Relaxed structures from a DFT study of interstitial O at the 90° Shockley partial in Ge (Fd-3m)

They can include metastable forms and reference structures, such as a clean host or a free molecule. Learned potentials proposed many of the starting structures, and made any amorphous part.

The defect in the dipole's cell (Ge576O), relaxed in r2SCAN:
577
Lattice="19.6666 -19.7399 -0.006 21.9507 19.7399 -0.0039 0 0 16.0607" pbc="T T T"
Ge 17.182 -13.558 0.049
Ge 24.104 -13.557 0.039
Ge 19.495 -12.736 0.038
Ge 26.371 -12.688 0.028
Ge 12.456 -10.277 0.038
Ge 19.463 -10.274 -0.006
Ge 14.795 -9.446 0
Ge 29.594 2.91 0.003
Ge 27.413 9.465 0.001
Ge 22.745 10.287 -0.005
Ge 29.754 10.294 0.035
Ge 15.842 12.69 0.032
Ge 22.712 12.749 0.038
Ge 18.105 13.568 0.039
Ge 25.023 13.572 0.049
Ge 21.935 -16.854 0.1
Ge 17.282 -16.02 0.091
Ge 7.8 -6.942 0.057
Ge 10.132 -6.038 0.051
Ge 10.121 -3.516 0.072
Ge 33.178 -3.016 0.101
Ge 5.276 -2.866 0.115
Ge 36.924 2.877 0.103
Ge 9.038 3.029 0.116
Ge 32.071 3.535 0.086
Ge 4.537 3.73 0.101
Ge 32.077 6.055 0.055
Ge 34.407 6.959 0.054
Ge 18.006 16.022 0.094
Ge 24.92 16.033 0.093
Ge 20.274 16.867 0.1
Ge 39.616 -0.412 0.184
Ge 2.582 0.425 0.2
Ge 37.256 0.415 0.241
Ge 4.938 -0.407 0.268
Ge 32.698 -0.639 0.504
Ge 9.486 0.652 0.548
Ge 11.861 0.667 1.491
Ge 30.35 -0.671 1.57
Ge 16.448 -0.414 1.762
Ge 23.389 -0.398 1.834
Ge 18.808 0.413 1.824
Ge 25.744 0.437 1.777
Ge 29.776 -10.224 1.934
Ge 32.09 -7.092 1.927
Ge 25.227 -6.99 1.939
Ge 20.667 -6.16 1.941
Ge 27.527 -6.188 1.916
Ge 27.583 -3.75 1.879
Ge 20.78 -3.698 1.899
Ge 13.732 -3.627 1.898
Ge 29.893 -3.048 1.876
Ge 16.135 -2.863 1.891
Ge 23.113 -2.854 1.888
Ge 19.098 2.865 1.889
Ge 26.058 2.892 1.912
Ge 12.306 3.048 1.863
Ge 21.429 3.711 1.902
Ge 14.619 3.753 1.876
Ge 14.678 6.192 1.917
Ge 21.542 6.173 1.943
Ge 16.98 6.994 1.941
Ge 10.12 7.101 1.935
Ge 12.434 10.234 1.938
Ge 22.954 -12.731 2.04
Ge 15.971 -10.27 2.012
Ge 22.916 -10.276 1.994
Ge 18.301 -9.453 1.996
Ge 11.29 -9.415 2.047
Ge 25.207 -9.434 1.98
Ge 18.336 -6.987 1.952
Ge 11.305 -6.906 2.047
Ge 34.361 -6.248 2.034
Ge 13.665 -6.111 1.96
Ge 28.432 3.735 1.986
Ge 28.526 6.193 2
Ge 7.849 6.257 2.047
Ge 23.871 7.003 1.957
Ge 17.003 9.438 1.983
Ge 30.921 9.442 2.047
Ge 23.907 9.468 1.998
Ge 19.292 10.285 1.995
Ge 26.236 10.287 2.014
Ge 19.255 12.741 2.039
Ge 18.476 -16.847 2.106
Ge 20.768 -16.017 2.098
Ge 13.669 -13.584 2.069
Ge 20.661 -13.561 2.051
Ge 15.994 -12.743 2.051
Ge 6.588 -6.142 2.071
Ge 34.304 -3.816 2.096
Ge 6.508 -3.667 2.108
Ge 36.524 -2.884 2.105
Ge 8.827 -2.766 2.119
Ge 33.377 2.782 2.118
Ge 5.686 2.897 2.119
Ge 35.698 3.68 2.101
Ge 7.908 3.826 2.111
Ge 30.904 6.935 2.051
Ge 26.213 12.759 2.051
Ge 21.547 13.573 2.051
Ge 21.44 16.03 2.099
Ge 23.73 16.861 2.109
Ge 1.467 -0.416 2.199
Ge 40.733 0.429 2.186
Ge 36.153 -0.432 2.277
Ge 6.05 0.446 2.298
Ge 33.768 0.332 2.44
Ge 8.429 -0.324 2.485
Ge 12.928 -0.31 3.574
Ge 29.271 0.327 3.608
Ge 15.326 0.425 3.745
Ge 19.92 -0.418 3.842
Ge 26.872 -0.409 3.752
Ge 22.269 0.433 3.845
Ge 28.629 -9.446 3.945
Ge 28.632 -7.027 3.927
Ge 30.949 -6.332 3.926
Ge 24.116 -6.145 3.942
Ge 30.955 -3.933 3.896
Ge 17.284 -3.698 3.905
Ge 24.22 -3.686 3.901
Ge 19.644 -2.873 3.903
Ge 26.536 -2.857 3.877
Ge 12.56 -2.76 3.898
Ge 29.64 2.784 3.923
Ge 15.668 2.87 3.875
Ge 22.554 2.887 3.912
Ge 17.987 3.694 3.9
Ge 24.909 3.719 3.922
Ge 11.256 3.932 3.896
Ge 18.093 6.151 3.943
Ge 11.261 6.333 3.931
Ge 13.577 7.033 3.929
Ge 13.581 9.451 3.947
Ge 26.371 -12.689 4.043
Ge 19.463 -10.273 4.009
Ge 26.339 -10.256 3.992
Ge 14.795 -9.446 4.015
Ge 21.774 -9.445 3.996
Ge 14.826 -6.962 3.972
Ge 21.806 -6.985 3.954
Ge 17.18 -6.164 3.955
Ge 25.022 6.186 3.964
Ge 20.401 6.995 3.955
Ge 27.366 7.015 4.004
Ge 20.435 9.456 3.996
Ge 27.405 9.488 4.032
Ge 15.871 10.261 3.993
Ge 22.745 10.287 4.011
Ge 15.84 12.695 4.04
Ge 21.935 -16.854 4.114
Ge 17.288 -16.018 4.107
Ge 17.185 -13.557 4.064
Ge 24.104 -13.557 4.054
Ge 19.497 -12.735 4.053
Ge 12.456 -10.278 4.053
Ge 7.8 -6.938 4.075
Ge 10.132 -6.036 4.068
Ge 10.121 -3.514 4.088
Ge 33.172 -3.021 4.114
Ge 5.278 -2.866 4.129
Ge 36.932 2.879 4.12
Ge 9.037 3.029 4.131
Ge 32.085 3.533 4.089
Ge 4.537 3.73 4.115
Ge 32.075 6.056 4.068
Ge 34.409 6.957 4.068
Ge 29.753 10.3 4.054
Ge 22.713 12.748 4.052
Ge 18.106 13.568 4.052
Ge 25.024 13.572 4.065
Ge 18.008 16.021 4.106
Ge 24.922 16.032 4.107
Ge 20.276 16.867 4.114
Ge 39.625 -0.412 4.201
Ge 2.585 0.425 4.212
Ge 4.939 -0.406 4.281
Ge 37.268 0.418 4.261
Ge 32.723 -0.639 4.528
Ge 9.485 0.651 4.564
Ge 30.355 -0.657 5.507
Ge 11.861 0.667 5.506
Ge 16.443 -0.414 5.779
Ge 23.391 -0.402 5.842
Ge 18.801 0.414 5.843
Ge 25.749 0.43 5.781
Ge 29.776 -10.227 5.949
Ge 32.094 -7.098 5.942
Ge 27.532 -6.182 5.929
Ge 20.776 -3.699 5.915
Ge 27.593 -3.742 5.889
Ge 13.73 -3.628 5.914
Ge 29.908 -3.04 5.875
Ge 16.133 -2.863 5.907
Ge 23.108 -2.855 5.904
Ge 19.094 2.866 5.907
Ge 26.069 2.879 5.915
Ge 12.305 3.048 5.878
Ge 28.472 3.648 5.937
Ge 21.424 3.713 5.922
Ge 14.618 3.752 5.892
Ge 14.678 6.191 5.932
Ge 15.972 -10.27 6.027
Ge 22.918 -10.274 6.009
Ge 18.301 -9.453 6.012
Ge 25.209 -9.432 5.995
Ge 18.335 -6.987 5.968
Ge 25.231 -6.986 5.954
Ge 34.364 -6.252 6.047
Ge 20.666 -6.161 5.957
Ge 13.664 -6.113 5.975
Ge 28.541 6.135 5.985
Ge 21.538 6.175 5.961
Ge 16.98 6.992 5.954
Ge 23.867 7.005 5.976
Ge 10.12 7.099 5.951
Ge 17.004 9.435 5.992
Ge 23.905 9.47 6.016
Ge 12.435 10.229 5.954
Ge 19.293 10.284 6.008
Ge 26.23 10.299 6.04
Ge 18.481 -16.845 6.122
Ge 20.771 -16.016 6.114
Ge 13.67 -13.584 6.084
Ge 20.663 -13.559 6.067
Ge 15.996 -12.743 6.066
Ge 22.956 -12.729 6.056
Ge 11.289 -9.419 6.062
Ge 11.304 -6.909 6.062
Ge 6.587 -6.14 6.088
Ge 34.307 -3.82 6.105
Ge 6.507 -3.665 6.125
Ge 36.527 -2.887 6.118
Ge 8.826 -2.765 6.136
Ge 33.382 2.779 6.129
Ge 5.685 2.897 6.134
Ge 35.702 3.681 6.115
Ge 7.907 3.825 6.127
Ge 7.849 6.256 6.062
Ge 30.903 6.925 6.064
Ge 30.919 9.436 6.062
Ge 19.257 12.739 6.052
Ge 26.209 12.768 6.073
Ge 21.549 13.572 6.065
Ge 21.444 16.029 6.111
Ge 23.733 16.86 6.122
Ge 1.475 -0.415 6.212
Ge 40.748 0.431 6.198
Ge 36.167 -0.434 6.293
Ge 6.047 0.446 6.314
Ge 8.428 -0.323 6.501
Ge 33.785 0.332 6.462
Ge 12.927 -0.311 7.59
Ge 29.274 0.326 7.552
Ge 26.877 -0.411 7.757
Ge 15.325 0.425 7.763
Ge 28.634 -7.026 7.94
Ge 30.951 -6.331 7.936
Ge 30.963 -3.931 7.901
Ge 17.283 -3.698 7.921
Ge 24.224 -3.685 7.914
Ge 19.643 -2.873 7.919
Ge 26.543 -2.859 7.888
Ge 12.559 -2.761 7.913
Ge 19.922 -0.418 7.855
Ge 22.272 0.431 7.855
Ge 29.647 2.772 7.929
Ge 15.667 2.87 7.892
Ge 22.561 2.885 7.922
Ge 17.985 3.696 7.918
Ge 24.921 3.713 7.928
Ge 11.256 3.931 7.911
Ge 11.261 6.333 7.947
Ge 13.577 7.031 7.945
Ge 19.464 -10.272 8.024
Ge 26.34 -10.255 8.007
Ge 14.795 -9.447 8.03
Ge 21.775 -9.444 8.011
Ge 28.63 -9.445 7.959
Ge 14.825 -6.963 7.987
Ge 21.807 -6.984 7.969
Ge 17.179 -6.164 7.97
Ge 24.118 -6.144 7.956
Ge 18.09 6.154 7.96
Ge 25.027 6.179 7.975
Ge 20.399 6.997 7.973
Ge 27.38 6.979 7.998
Ge 13.582 9.448 7.963
Ge 20.433 9.457 8.014
Ge 27.412 9.463 8.036
Ge 15.875 10.253 8.003
Ge 22.743 10.288 8.028
Ge 15.848 12.682 8.046
Ge 21.934 -16.854 8.131
Ge 17.291 -16.016 8.122
Ge 17.186 -13.555 8.08
Ge 24.104 -13.557 8.07
Ge 19.498 -12.734 8.068
Ge 26.371 -12.689 8.058
Ge 12.455 -10.28 8.068
Ge 7.799 -6.941 8.089
Ge 10.131 -6.038 8.083
Ge 10.12 -3.516 8.104
Ge 33.184 -3.03 8.128
Ge 5.275 -2.865 8.146
Ge 36.937 2.88 8.134
Ge 9.037 3.029 8.146
Ge 32.09 3.525 8.1
Ge 4.537 3.73 8.132
Ge 32.076 6.05 8.082
Ge 34.409 6.955 8.083
Ge 29.752 10.294 8.068
Ge 22.711 12.75 8.07
Ge 18.11 13.564 8.065
Ge 25.021 13.576 8.085
Ge 18.017 16.017 8.115
Ge 24.919 16.036 8.126
Ge 20.282 16.865 8.125
Ge 39.641 -0.412 8.209
Ge 2.582 0.425 8.231
Ge 4.937 -0.406 8.299
Ge 37.296 0.422 8.264
Ge 32.736 -0.648 8.531
Ge 9.484 0.652 8.58
Ge 30.351 -0.668 9.446
Ge 11.86 0.667 9.522
Ge 16.446 -0.415 9.795
Ge 25.75 0.43 9.787
Ge 27.534 -6.183 9.943
Ge 20.778 -3.699 9.929
Ge 27.601 -3.743 9.901
Ge 13.73 -3.628 9.929
Ge 29.918 -3.044 9.884
Ge 16.133 -2.863 9.922
Ge 23.111 -2.855 9.917
Ge 23.394 -0.402 9.852
Ge 18.806 0.414 9.858
Ge 19.098 2.866 9.921
Ge 26.076 2.878 9.927
Ge 12.305 3.048 9.894
Ge 21.43 3.71 9.934
Ge 14.617 3.753 9.908
Ge 14.678 6.192 9.949
Ge 15.972 -10.27 10.042
Ge 22.918 -10.274 10.024
Ge 29.776 -10.226 9.964
Ge 18.302 -9.453 10.027
Ge 25.21 -9.432 10.01
Ge 32.094 -7.097 9.954
Ge 18.336 -6.987 9.983
Ge 25.232 -6.986 9.968
Ge 20.666 -6.161 9.972
Ge 13.663 -6.114 9.99
Ge 28.482 3.636 9.954
Ge 28.544 6.123 9.998
Ge 21.542 6.173 9.975
Ge 16.978 6.995 9.972
Ge 23.871 7.001 9.988
Ge 10.119 7.1 9.966
Ge 17.001 9.44 10.012
Ge 23.906 9.466 10.03
Ge 12.434 10.23 9.968
Ge 19.291 10.285 10.026
Ge 26.236 10.285 10.047
Ge 18.476 -16.846 10.14
Ge 20.768 -16.017 10.131
Ge 13.671 -13.584 10.099
Ge 20.662 -13.56 10.083
Ge 15.996 -12.743 10.082
Ge 22.955 -12.73 10.071
Ge 11.288 -9.421 10.077
Ge 11.304 -6.91 10.077
Ge 34.374 -6.274 10.051
Ge 6.587 -6.142 10.102
Ge 34.333 -3.852 10.101
Ge 6.507 -3.667 10.14
Ge 36.54 -2.894 10.124
Ge 33.388 2.777 10.144
Ge 35.704 3.681 10.13
Ge 7.907 3.826 10.142
Ge 7.849 6.257 10.078
Ge 30.903 6.921 10.077
Ge 30.919 9.432 10.075
Ge 19.254 12.74 10.071
Ge 26.212 12.758 10.084
Ge 21.546 13.574 10.083
Ge 21.439 16.03 10.13
Ge 23.728 16.863 10.141
Ge 8.826 -2.766 10.151
Ge 1.468 -0.414 10.233
Ge 40.737 0.43 10.221
Ge 5.685 2.897 10.15
Ge 36.198 -0.437 10.284
Ge 6.047 0.446 10.331
Ge 33.838 0.333 10.432
Ge 8.428 -0.324 10.517
Ge 29.259 0.327 11.469
Ge 12.927 -0.311 11.605
Ge 26.876 -0.416 11.76
Ge 15.326 0.425 11.777
Ge 30.951 -6.329 11.948
Ge 30.981 -3.929 11.917
Ge 17.284 -3.698 11.936
Ge 24.224 -3.687 11.928
Ge 19.645 -2.873 11.933
Ge 26.544 -2.861 11.897
Ge 12.559 -2.761 11.928
Ge 19.928 -0.419 11.871
Ge 22.281 0.429 11.871
Ge 15.668 2.87 11.907
Ge 22.565 2.884 11.937
Ge 17.987 3.695 11.931
Ge 24.925 3.711 11.942
Ge 11.255 3.932 11.927
Ge 19.463 -10.274 12.04
Ge 26.34 -10.253 12.023
Ge 14.794 -9.448 12.045
Ge 21.775 -9.445 12.026
Ge 28.63 -9.443 11.975
Ge 14.825 -6.964 12.002
Ge 21.808 -6.985 11.984
Ge 28.634 -7.023 11.956
Ge 17.18 -6.164 11.985
Ge 24.119 -6.145 11.971
Ge 29.651 2.752 11.954
Ge 18.092 6.154 11.974
Ge 25.029 6.177 11.99
Ge 11.261 6.333 11.962
Ge 13.576 7.034 11.961
Ge 20.401 6.996 11.987
Ge 27.383 6.975 12.01
Ge 13.579 9.453 11.98
Ge 20.434 9.456 12.028
Ge 27.413 9.46 12.049
Ge 15.871 10.26 12.025
Ge 22.744 10.287 12.042
Ge 21.934 -16.853 12.146
Ge 17.282 -16.02 12.14
Ge 17.182 -13.559 12.096
Ge 24.104 -13.556 12.085
Ge 19.495 -12.736 12.084
Ge 26.371 -12.688 12.074
Ge 12.455 -10.283 12.083
Ge 7.799 -6.943 12.104
Ge 10.131 -6.039 12.097
Ge 10.12 -3.516 12.118
Ge 33.23 -3.076 12.119
Ge 32.084 3.518 12.114
Ge 4.537 3.731 12.147
Ge 32.075 6.044 12.093
Ge 34.407 6.952 12.097
Ge 29.753 10.292 12.082
Ge 15.841 12.692 12.074
Ge 22.711 12.749 12.084
Ge 18.105 13.567 12.084
Ge 25.022 13.572 12.096
Ge 18.007 16.02 12.138
Ge 24.919 16.032 12.14
Ge 20.274 16.867 12.146
Ge 5.275 -2.866 12.161
Ge 39.621 -0.412 12.235
Ge 2.583 0.426 12.247
Ge 36.924 2.876 12.156
Ge 9.037 3.029 12.162
Ge 4.938 -0.406 12.314
Ge 37.263 0.414 12.295
Ge 32.845 -0.695 12.455
Ge 9.484 0.651 12.595
Ge 30.49 -0.759 13.201
Ge 11.86 0.667 13.537
Ge 16.447 -0.415 13.809
Ge 25.769 0.432 13.801
Ge 20.779 -3.699 13.944
Ge 27.608 -3.728 13.912
Ge 13.731 -3.628 13.944
Ge 29.932 -3.04 13.913
Ge 16.134 -2.863 13.937
Ge 23.114 -2.857 13.932
Ge 23.408 -0.405 13.869
Ge 18.808 0.414 13.872
Ge 19.099 2.866 13.935
Ge 26.074 2.881 13.947
Ge 12.305 3.048 13.909
Ge 21.431 3.711 13.948
Ge 14.618 3.753 13.922
Ge 22.92 -10.272 14.039
Ge 29.775 -10.226 13.98
Ge 18.3 -9.455 14.042
Ge 25.211 -9.428 14.026
Ge 32.088 -7.091 13.973
Ge 18.336 -6.989 13.998
Ge 25.235 -6.981 13.984
Ge 20.667 -6.162 13.986
Ge 27.537 -6.172 13.96
Ge 13.664 -6.113 14.005
Ge 28.479 3.633 13.972
Ge 28.546 6.121 14.011
Ge 14.678 6.192 13.964
Ge 21.543 6.173 13.989
Ge 16.979 6.995 13.987
Ge 23.872 7.001 14.001
Ge 10.119 7.1 13.981
Ge 17.002 9.439 14.028
Ge 23.907 9.467 14.044
Ge 12.432 10.235 13.985
Ge 19.291 10.285 14.041
Ge 20.769 -16.016 14.145
Ge 13.663 -13.592 14.116
Ge 20.662 -13.559 14.097
Ge 15.99 -12.748 14.097
Ge 22.956 -12.728 14.086
Ge 15.969 -10.273 14.057
Ge 11.289 -9.421 14.091
Ge 11.304 -6.91 14.092
Ge 34.363 -6.261 14.086
Ge 6.587 -6.142 14.116
Ge 34.313 -3.835 14.148
Ge 35.676 3.67 14.149
Ge 7.848 6.257 14.093
Ge 30.905 6.919 14.092
Ge 30.92 9.431 14.09
Ge 26.236 10.286 14.059
Ge 19.254 12.741 14.086
Ge 26.212 12.759 14.097
Ge 21.546 13.573 14.098
Ge 21.438 16.03 14.145
Ge 18.477 -16.846 14.154
Ge 6.507 -3.667 14.155
Ge 36.525 -2.888 14.151
Ge 8.826 -2.766 14.166
Ge 1.468 -0.416 14.247
Ge 40.737 0.43 14.235
Ge 33.349 2.762 14.164
Ge 5.686 2.897 14.165
Ge 7.907 3.826 14.157
Ge 23.729 16.861 14.155
Ge 36.134 -0.438 14.32
Ge 6.048 0.446 14.345
Ge 8.428 -0.324 14.531
Ge 33.741 0.314 14.478
O 30.326 0.453 14.509
Ge 12.928 -0.311 15.619
Ge 26.85 -0.411 15.805
Ge 15.326 0.425 15.791
Ge 24.226 -3.686 15.944
Ge 19.646 -2.873 15.948
Ge 26.546 -2.863 15.919
Ge 12.56 -2.76 15.943
Ge 19.93 -0.419 15.884
Ge 22.284 0.43 15.884
Ge 29.18 0.498 15.907
Ge 15.669 2.87 15.921
Ge 17.987 3.695 15.946
Ge 11.256 3.932 15.941
Ge 26.339 -10.254 16.038
Ge 21.774 -9.446 16.041
Ge 28.629 -9.442 15.989
Ge 14.827 -6.962 16.017
Ge 21.807 -6.985 15.999
Ge 28.631 -7.022 15.972
Ge 30.946 -6.322 15.97
Ge 17.181 -6.163 16
Ge 24.118 -6.145 15.987
Ge 30.962 -3.92 15.955
Ge 17.285 -3.697 15.951
Ge 22.563 2.885 15.952
Ge 24.921 3.715 15.959
Ge 18.092 6.154 15.989
Ge 25.028 6.181 16.005
Ge 11.261 6.333 15.977
Ge 13.577 7.034 15.975
Ge 20.402 6.996 16.001
Ge 27.382 6.982 16.023
Ge 13.58 9.452 15.994
Ge 20.435 9.456 16.043
Ge 15.872 10.258 16.042
